First-principles data

| Compound | Symmetry | Case | Functional | Remark | Electron affinity [eV] |
|---|---|---|---|---|---|
| InAlO3 | C2/m | (001) face, 11.7 Å thick film | PBE+D3(BJ) | - | 5.4 |
| GaAlAsSb | R3m | (11-20) face, 8.5 Å thick film | HSE06 | - | 3.8 |
| CdZn4Te5 | I-4m2 | (100) face, 8.9 Å thick film | PBE | - | 3.6 |
| GaInSb2 | P3m1 | (11-20) face, 9.1 Å thick film | HSEsol | - | 3.8 |
| KBiS2 | R-3m | (11-20) face, 8.3 Å thick film | PBE | - | 2.4 |
| In2AlAsSb2 | Imm2 | (010) surface, 6.6 Å film | PBEsol | - | 4.6 |
| GeSe2O6 | P21/c | (010) face, 7.0 Å thick film | r2SCAN | - | 4.0 |
| Zn2PI | - | two-dimensional structure | HSE06 | doubtful | 2.5 |